Calculated properties

r2SCAN predicts that SrCa2Rh6P6 (Immm) has a formation energy of -1.03 eV per atom.